Task: estimate the r2SCAN+rVV10 result for the neutral V_{N} defect (site 2 of 5) in Al3B2N5 [#160] (40 atoms per supercell) (remark: doubtful).
Answer: total spin moment ms of the cell 0.125 Bohr magnetons and maximum spin magnetic moment on a single atom 0.012 Bohr magnetons